DFT (r2SCAN) run on YNiHfN3 (yttrium nickel hafnium nitride) in P4/nmm, No. 129 finished: energy of formation = -1.08 eV/atom
r2SCAN+rVV10 run on CuAuO4Se in P21/c, No. 14 finished: energy of formation = -0.57 eV/atom